crystal  symmetry  case  functional  remark  ²⁹Si a_iso [MHz]  anisotropic HF interaction constant b for ²⁹Si (defined by A∥ = a + 2b) [MHz]
alpha-quartz SiO2  P3221  As on Si's site next to interstitial O, charge 0, spin 1/2, about C1 symmetry, nucleus: Si with 4 O at 1.60 to 1.61 Å, 3.57 Å from the atom with the most spin  r²SCAN on HSE06 geometries  the isotropic part lacks core polarization  2.66  -0.27
4H-SiC  -  H_i–B_C, 4H polytype, charge -1, spin 1/2, on the quasi-cubic site of C, about Cs symmetry, nucleus: Si with 3 C at 1.89 to 1.91 Å and 1 B at 1.93 Å, 2.9 Å from the atom with the most spin, mean of 2 alike  HSE06  this charge is never the stable one; the isotropic part lacks core polarization  -16.4  -4.45
diamond cubic Si  -  S_Si–Al_Si, charge 0, spin 1/2, about Cs symmetry, nucleus: Si with 1 S at 2.30 Å and 3 Si at 2.34 to 2.38 Å, 4.16 Å from the atom with the most spin, mean of 2 alike  DD-PBE0 on HSE06 geometries  the isotropic part lacks core polarization  -4.21  -4.30
beta-Si3N4  P63/m  Mn on Si's site, charge -2, spin 5/2, about Cs symmetry, nucleus: Si with 4 N at 1.65 to 1.76 Å, 3.13 Å from the atom with the most spin, mean of 2 alike  DD-PBE0 on HSE06 geometries  the isotropic part lacks core polarization  -3.64  -0.48
hafnon (HfSiO4)  -  H_i–V_Hf, charge 0, spin 1/2, about C1 symmetry, nucleus: Si with 4 O at 1.60 to 1.70 Å, 1.7 Å from the atom with the most spin  r²SCAN on HSE06 geometries  this charge is never the stable one; the isotropic part lacks core polarization  33.8  -0.87
Si2N2O  Cmc21  vacancy of O next to a vacancy of O, charge -1, spin 1/2, about Cs symmetry, nucleus: Si with 3 N at 1.76 to 1.83 Å and 1 Si at 2.44 Å, with the most spin, mean of 2 alike  HSE06  the isotropic part lacks core polarization  7.73  -10.2
hexagonal GaN  -  V_Ga–Si_Ga, charge -1, spin 1/2, about C1 symmetry, nucleus: Si with 4 N at 1.69 to 1.81 Å, part of the defect, 5.15 Å from the atom with the most spin  DD-PBE0 on HSE06 geometries  the isotropic part lacks core polarization  -0.31  -0.12